Calculations on Sn2KCl5 (space group I4/mcm) with HSE06 hybrid DFT yield a calculated band gap of 3.74 eV.

With PET-MAD, we obtain for the (0 0 1) surface plane of Ag3Mg2Ba (space group I4/mmm) a transition-state energy for NH3 dissociation (MLIP energies and geometries) of 0.12 eV, a machine learning force field (MLFF) energy of nondissociative NH3 adsorption at MLFF-relaxed geometries of -0.52 eV and a dissociative adsorption energy of NH3 with fragments on neighboring sites, relaxed and evaluated with a machine-learned potential of -1.50 eV.